DFT results

At the LDA level, ordered PtSi0.75Ge1.25 [P-43m, #215] (remark: doubtful) shows a mixing energy relative to PtSi2 and PtGe2 in the Fm-3m structure of 20.67 meV per atom.